First-principles data

Ga substituting for Pt in Fe4Pt [I4/m] (1 in 5) was studied in MACE-MPA-0 (machine-learned potential), where its ΔE_sub equals -0.06 eV. The Cl_Te defect in a sheet of ZrTe (zirconium monotelluride) (substitution level 1/18) was studied in PBEsol (remark: doubtful), where its ΔE_sub equals 0.16 eV.